First-principles data

Task: estimate the DFT (r2SCAN) result for cubic Ta4LaNa3O12 (Im-3).
Answer: r2SCAN resistivity of a square wire of width 8 nm at room temperature 42.6 uOhm cm

Q: What does DFT (r2SCAN) give for hexagonal Zr2B2C (P6_3/mmc)?
A: The r2SCAN resistivity of a square wire of width 8 nm at room temperature is 24.9 uOhm cm.

Task: estimate the DFT (r2SCAN) result for orthorhombic Li2BC5 (Cmcm).
Answer: r2SCAN resistivity of a square wire of width 8 nm at room temperature 18.0 uOhm cm

Q: What does DFT (r2SCAN) give for trigonal Ni9Mg2Ge8 (P-31m)?
A: The r2SCAN resistivity of a square wire of width 8 nm at room temperature is 20.7 uOhm cm.

Q: What does DFT (r2SCAN) give for rhombohedral In6ZnSbO12 (R-3)?
A: The r2SCAN resistivity of a square wire of width 8 nm at room temperature is 89.3 uOhm cm.

Q: What does DFT (r2SCAN) give for cubic NbTi7N8 (Fm-3m)?
A: The r2SCAN resistivity of a square wire of width 8 nm at room temperature is 31.9 uOhm cm.

Q: What does DFT (r2SCAN) give for hexagonal GaHf2C (P6_3/mmc)?
A: The r2SCAN resistivity of a square wire of width 8 nm at room temperature is 24.9 uOhm cm.

Task: estimate the DFT (r2SCAN) result for Ti2AlC MAX phase (P63/mmc).
Answer: r2SCAN resistivity of a square wire of width 8 nm at room temperature 16.8 uOhm cm

Task: estimate the DFT (r2SCAN) result for Au5CdSi (P4/mmm).
Answer: r2SCAN resistivity of a square wire of width 8 nm at room temperature 22.2 uOhm cm

Task: estimate the DFT (r2SCAN) result for rhombohedral Mg9Sc4N3 (R-3m).
Answer: r2SCAN resistivity of a square wire of width 8 nm at room temperature 21.1 uOhm cm and ρ_ph(300 K) × density 35.5 μΩ cm g/cm³

Q: What does DFT (r2SCAN) give for cubic Al7Li (Fm-3m)?
A: The r2SCAN resistivity of a square wire of width 8 nm at room temperature is 16.8 uOhm cm.

Q: What does DFT (r2SCAN) give for trigonal Zr2MgN3 (P-3m1)?
A: The r2SCAN resistivity of a square wire of width 8 nm at room temperature is 62.2 uOhm cm.